## PuMnAl2 (space group Cmcm), (100) surface, slab: large
r2SCAN results
adsorption energy of F by r2SCAN: -2.436 eV

## HfRhGe (space group Pnma), (101) surface, slab: large
r2SCAN results
adsorption energy of F by r2SCAN: -2.476 eV

## Mo₄W₅(110) surface (space group I4/mmm)
r2SCAN results
adsorption energy of F by r2SCAN: -1.444 eV

## CuZr₄Si(100) surface (space group P4/mcc)
r2SCAN results
adsorption energy of F by r2SCAN: -2.778 eV

## InCoHf(010) surface (space group Cmcm)
r2SCAN results
adsorption energy of F by r2SCAN: -1.469 eV

## Ir₃WTi₄ (space group I4/mmm)
r2SCAN results
remark: −2.39 eV on another face
adsorption energy of F by r2SCAN: -1.396 eV

## Ta₂TiC₃(103) surface (space group Immm)
r2SCAN results
adsorption energy of F by r2SCAN: -1.462 eV

## LiTi4N5 (space group C2/m)
r2SCAN results
adsorption energy of F by r2SCAN: -1.726 eV

## NbTa₂C₂(131) surface (space group C2/c), slab: large
r2SCAN results
adsorption energy of F by r2SCAN: -1.947 eV

## hexagonal close-packed Zr
r2SCAN results
adsorption energy of F by r2SCAN: -3.05 eV

## Al₃Ta₅C(0001) surface (space group P6₃/mcm), slab: large
r2SCAN results
adsorption energy of F by r2SCAN: -2.182 eV

## GaWTi₂(110) surface (space group Fm-3m), slab: large
r2SCAN results
adsorption energy of F by r2SCAN: -2.394 eV

## ordered TiGe₀.₂₅Si₁.₇₅(010) surface (space group P-1)
r2SCAN results
adsorption energy of F by r2SCAN: -1.499 eV

## Ti₃Hf₂Ge₄(100) surface (space group P2₁/c)
r2SCAN results
adsorption energy of F by r2SCAN: -2.449 eV

## In₃AuZr₄(104) surface (space group P4/mmm)
r2SCAN results
adsorption energy of F by r2SCAN: -2.587 eV

## alpha-Ti(10-11) surface
r2SCAN results
adsorption energy of F by r2SCAN: -3.161 eV

## α-MoSi₂(101) surface (space group I4/mmm), slab: large
r2SCAN results
adsorption energy of F by r2SCAN: -1.403 eV

## Mn₂Zr(10-10) surface (space group P6₃/mmc)
r2SCAN results
adsorption energy of F by r2SCAN: -2.519 eV

## HfScN₂(10-14) surface (space group R-3m), slab: large
r2SCAN results
adsorption energy of F by r2SCAN: -2.432 eV

## Ti₂ZrO(021) surface (space group Cmmm)
r2SCAN results
adsorption energy of F by r2SCAN: -3.028 eV

## Fe5Ga2Si (space group I4/mmm), (114) surface, slab: large
r2SCAN results
adsorption energy of F by r2SCAN: -1.029 eV

## Hf₅ScN₆(10-14) surface (space group R-3m), slab: large
r2SCAN results
adsorption energy of F by r2SCAN: -3.086 eV

## Ti3Cu4 (space group I4/mmm), (001) surface
r2SCAN results
adsorption energy of F by r2SCAN: -1.481 eV

## Co₄NbZr(111) surface (space group F-43m)
r2SCAN results
adsorption energy of F by r2SCAN: -2.408 eV